At the PBE0 level, ordered InAl0.5Ga0.5O3 in R3, rhombohedral (remark: doubtful: it includes the strain energy of another functional's geometry) shows an energy of mixing ΔE_mix (reference states: InAlO3 and InGaO3, both in space group R32) of -1.331 meV atom⁻¹.